| formula | space group | method | remark | result |
|---|---|---|---|---|
| Cu3AsO4 | I-42m | r2SCAN meta-GGA | - | Cu 3d electron count per atom (filled states) 9.8; copper 3d band centre (filled states only, Fermi level at zero) -0.96 eV; As 4s electron count per atom (filled states) 0.6; arsenic 4s band centre (filled states only, Fermi level at zero) -11.53 eV; As 4p electron count per atom (filled states) 1.3; arsenic 4p band centre (filled states only, Fermi level at zero) -7.96 eV |
| monoclinic germanium dichloride | C2/c | r²SCAN with spin–orbit coupling | - | spin-orbit-induced spin splitting in the valence band 0.00 meV; VB spin-splitting coefficient α 0.00 eV Å; spin splitting ΔCB 0.00 meV; linear spin-splitting coefficient of the conduction band 0.00 eV Å |
| monoclinic ZrSeS | P21/m | r²SCAN+rVV10 | - | B/G 1.45; compressional wave velocity 3.80 km/s; shear-wave speed cs 2.28 km/s; vm 2.52 km/s; Debye temperature 259 K; minimum lattice thermal conductivity κ_min 0.55 W/m·K |
| orthorhombic C8H8Cl4N4Pt | Cmce | r²SCAN+rVV10 | - | density-of-states mass of conduction electrons 11 m0; NC (300 K) 9.2e+20 cm^-3; energy separation to the next conduction band 0.00 eV; hole effective mass 4.9 m0; hole density-of-states effective mass 11 m0; valence band effective density of states Nv at 300 K 8.6e+20 cm^-3 |
| PbTeF6 | P21/c | r²SCAN shifted to the HSE06 gap with spin–orbit coupling | - | refractive index n for 589 nm light polarised at 32° to the c axis 1.72; refractive index along the b axis at 589 nm 1.78; principal refractive index at 589 nm (43° from a) 1.80 |
| tetragonal SrIn6Ga2 | P4/mmm | r2SCAN meta-GGA | - | spectral reflectance R(λ) at 450 nm 76 %; spectral reflectance R(λ) at 550 nm 79 %; spectral reflectance R(λ) at 633 nm 80 %; spectral reflectance R(λ) at 650 nm 80 % |
| orthorhombic HfZr5Co6 | Immm | r2SCAN meta-GGA | - | DOS at the Fermi level 0.50 per eV per atom |
| trigonal KGaZrBr6 | P-31c | r²SCAN+rVV10 | - | energy spacing of the two uppermost valence bands 0.00 eV |
| RbAgLaCl5 | C2/c | r²SCAN+rVV10 | - | volume 31.9 Å3/atom |
| Ag2Au3Zn6 | Cmmm | r2SCAN meta-GGA | - | mean Bader charge on silver atoms -0.21 e; mean Bader charge on gold atoms -0.58 e; mean Bader charge on zinc atoms 0.36 e |
| TiNiIrGa | I-4m2 | r2SCAN meta-GGA | - | plasma frequency ωp 1.88 eV; square root of the mean-square Fermi velocity 3.27 ×10⁵ m/s; product of resistivity and mean free path 50.0 ×10⁻¹⁶ Ω m²; minimum plasma energy ħω_p 1.57 eV; largest principal plasma frequency 2.39 eV; electrical resistivity times electron mean free path (ρ·λ) for transport along the best axis 31.4 ×10⁻¹⁶ Ω m² |
| monoclinic KPb2OsO6 | P21/c | r2SCAN meta-GGA | - | Vzz at the K nucleus -3.76 ×10²¹ V/m²; electric field gradient asymmetry η at the potassium nucleus 0.60; abs(CQ) for K 5.48 MHz; highest K NQR frequency 2.90 MHz; Vzz at the Pb nucleus 7.37 ×10²¹ V/m²; electric field gradient asymmetry η at the lead nucleus 1 |
| orthorhombic ordered CrSeBr0.5Cl0.5 | Pmm2 | r²SCAN+rVV10 shifted to the HSE06 gap | - | RI (long-wavelength limit) 3.03; electronic contribution to the dielectric constant 9.17; refractive index at a wavelength of 589 nm 2.46; optical birefringence (λ → ∞) 1.224; optical anisotropy Δn (589 nm) 1.312; photon energy hν at the 1 per micron onset of direct absorption 1.13 eV |
| orthorhombic Ti6RhC4 | Cmcm | r2SCAN meta-GGA | - | color coordinate L* 75; CIELAB a* -1; b* value 0.00; CIELAB chroma C* 1 |
| orthorhombic KTl2F7 | Cmmm | r2SCAN meta-GGA | - | ΔEf -2.24 eV/atom |
| orthorhombic Mg2Cu3 | Cmce | r2SCAN meta-GGA | - | Cu–Cu nearest-neighbor distance 2.38 angstrom; minimum Mg–Cu interatomic distance 2.68 angstrom |
| LaHf2Co9 | R-3m | r2SCAN meta-GGA | - | Co–Co nearest-neighbor distance 2.38 angstrom; minimum Hf–Co interatomic distance 2.81 angstrom; minimum La–Co interatomic distance 2.87 angstrom |
| Ti4Nb2Ge3N3 | C2/c | r2SCAN meta-GGA | - | Vzz at the Nb nucleus -1.64 ×10²¹ V/m²; electric field gradient asymmetry η at the niobium nucleus 0.68; abs(CQ) for Nb 12.7 MHz; highest Nb NQR frequency 2.03 MHz |
| monoclinic copper antimony disulfide | C2/c | r2SCAN meta-GGA | - | hole effective mass at 3° from [101] 0.90 m0; hole effective mass at 7° from [10−1] 4.6 m0; hole eff. mass (b direction) 4.7 m0 |
| MgSe | I4/m | r²SCAN+rVV10 | elastically unstable | stiffness coefficient c16 -4.9 GPa |
| trigonal BaRhAsO6 | P312 | r2SCAN meta-GGA | - | mean local plus induced spin moment per Rh atom 2 Bohr magnetons |
| C6H18FeHgN4Sb2Se5 | P-1 | r²SCAN+rVV10 | - | average volume of selenium atoms by Bader partitioning 34.9 Å³ |
| tetragonal Cs2CaYbP2 | P-4m2 | r²SCAN+rVV10 | - | N_3d(EF) of Ca in states/(eV·Ca atom) 0.006; N_5d(EF) of Yb in states/(eV·Yb atom) 0.007; N_4f(EF) of Yb in states/(eV·Yb atom) 1.97; N_3p(EF) of P in states/(eV·P atom) 0.005 |
| rhombohedral Rb4BaPu3O12 | R-3 | r²SCAN+U | - | Vzz at the Ba nucleus -1.14 ×10²¹ V/m²; electric field gradient asymmetry η at the barium nucleus 0.00; abs(CQ) for Ba 6.50 MHz; highest Ba NQR frequency 3.25 MHz |